DFT results

According to r2SCAN, La2Ir4ZnGe3 (space group #115) has a heat of formation of -0.82 eV/atom.

At the r2SCAN level, La5Si3O (space group #140) shows a heat of formation of -1.26 eV/atom.

At the r2SCAN level, Ca4Mg3In (space group #166) shows a heat of formation of -0.22 eV/atom.

At the r2SCAN level, Zr2RuGa3 (space group #8) shows a heat of formation of -0.59 eV/atom.